crystal & space group & case & method & remark & result \\
\hline
trigonal TiSi$_{2}$TaC$_{4}$ & P3m1 & - & PET-OMat-S (machine-learned potential) & - & polycrystalline shear modulus in the Voigt-Reuss-Hill approximation 74.08 GPa; isotropic Young's modulus in the Voigt–Reuss–Hill (VRH) scheme 195.9 GPa; elastic stiffness constant C$_{11}$ 324.4 GPa; elastic stiffness constant C$_{12}$ 105.0 GPa; elastic stiffness constant C$_{13}$ 110.0 GPa; elastic stiffness constant C$_{33}$ 360.2 GPa \\
cubic LaAu$_{2}$Sn(110) slab & Fm$\bar{3}$m & 5.1 Å thick film & PBE & - & γ$_{surf}$ 0.78 J m-2 \\
SrZrO3 & Pnma & F substituting for O (site 2 of 2), 8.33% F & PBE & - & unit-cell edge length a 5.890 Å; cell parameter along the b axis 8.344 Å; cell length c 5.825 Å; mean distance between the dopant and its 2 nearest neighbours 2.257 Å; lattice volume change on a per-atom basis 1.322 % \\
TiNbO$_{4}$ & - & thin (100)-oriented layer, ~10 Å thick ({110} of the parent tetragonal lattice), outermost O replaced by Se & revPBE+U & - & electron work function 5.02 eV \\
orthorhombic LiInSe$_{2}$ & - & neutral V$_{\mathrm{In}}$ defect, 32-site supercell & PBE & - & total spin moment per cell 1 Bohr magnetons; largest local magnetic moment (spin contribution) 0.182 Bohr magnetons \\
cubic HfSn(001) slab & P2$_{1}$3 & 5.6 Å thick film & PBE & doubtful: it includes the strain energy of another functional's geometry & γ$_{surf}$ 1.07 J m-2 \\
1T-PtSe$_{2}$ & P$\bar{3}$m1 & 2D form, 1-layer & LDA & doubtful: it includes the strain energy of another functional's geometry & cleavage energy E$_{cl}$ 0.41 J m-2 \\
trigonal TaSi$_{3}$C$_{2}$Ge$_{2}$ & P3m1 & - & r2SCAN & - & D(E) averaged from about 0.2 eV below to about 0.2 eV above E$_{F}$ 0.392 states/eV per atom \\
tetragonal Cu$_{3}$Al & P4/mmm & neutral Al$_{\mathrm{Cu}}$ defect (site 2 of 2), 32-site supercell & PBEsol & - & D(E) averaged from about 0.4 eV below to about 0.4 eV above E$_{F}$ 0.296 states/eV per atom \\
antifluorite Mg$_{2}$Ge & Fm$\bar{3}$m & neutral V$_{\mathrm{Ge}}$ defect, 24-site supercell & AM05 & - & total spin moment per cell 0.000 Bohr magnetons; largest local magnetic moment (spin contribution) 0.000 Bohr magnetons \\
orthorhombic Al$_{3}$NPAs & Imm2 & Ge$_{\mathrm{Al}}$ defect (site 1 of 3), site fraction 1/15 & PBEsol & - & substitutional energy 1.33 eV \\
CsScBr2Cl & P4/mmm & - & PET-MAD-S 1.6 (machine-learned potential) & - & volume per atom 30.4 Å³ per atom \\
orthorhombic NiCu$_{3}$(110) slab & Pmmm & 6.1 Å thick film & PBEsol & - & γ$_{surf}$ 1.77 J m-2 \\
Sr2CaPbO & P4/mmm & - & WC & doubtful: the cell and its end members may not have kept one structure & energy relative to the composition-weighted average of Sr$_{3}$PbO and Ca$_{3}$PbO in their Pm$\bar{3}$m forms 17.64 meV/atom \\
tetragonal HfGeO$_{4}$(001) slab & I4$_{1}$/a & 10.6 Å thick film & PBEsol & doubtful: it includes the strain energy of another functional's geometry & γ$_{surf}$ 1.17 J m-2 \\
SnSiO4 & C2 & - & SevenNet-0 (machine-learned potential) & - & B$_{0}$ 31 GPa \\
monoclinic Al$_{4}$InAs$_{3}$Sb$_{2}$ & Cm & - & PET-MAD-S 1.6 (machine-learned potential) & - & E$_{f}$ -0.41 eV/atom \\
K4I3Cl & Pm-3m & - & PBEsol & - & electron band mass 0.35 m_e \\
TiRuO4 & Cmmm & (010) surface, 10.0 Å film & PBE & - & D(E) averaged from about 0.2 eV below to about 0.2 eV above E$_{F}$ 0.480 states/eV per atom; spin polarization near the Fermi level -21.22 %; largest local magnetic moment (spin contribution) 0.846 Bohr magnetons \\
P-AuBr & - & Cd$_{\mathrm{Au}}$ defect, site fraction 1/16 & LDA & - & calculated largest gap near E$_{F}$ 0.772 eV; calculated energy gap between occupied and unoccupied states 0.000 eV \\
tetragonal Mg$_{3}$CdCu$_{8}$ & P$\bar{4}$m2 & neutral Cu$_{\mathrm{Mg}}$ defect (next to 12 Cu and 4 Mg), 24-atom supercell, referenced to the pure elements & LDA & doubtful: it includes the strain energy of another functional's geometry & energy of formation 1.00 eV \\
orthorhombic Ca$_{2}$Sn(001) slab & - & 19.2 Å thick film & rev-vdW-DF2 & - & electron work function 3.39 eV \\
Pb6SeTe5 & P-3m1 & Sb substituting for Pb (site 3 of 3), 1 in 18 & r2SCAN & - & unit-cell edge length a 4.580 Å; cell length c 22.32 Å; mean distance between the dopant and its 6 nearest neighbours 3.062 Å; lattice volume change on a per-atom basis -0.573 % \\
rhombohedral In$_{4}$AlP$_{3}$As$_{2}$ & R3m & - & LDA & - & unit-cell edge length a 4.123 Å; cell length c 50.62 Å; theoretical density 4.873 g cm⁻³; mean distance to the closest neighbouring atom 2.505 Å; minimum distance between any two atoms 2.434 Å \\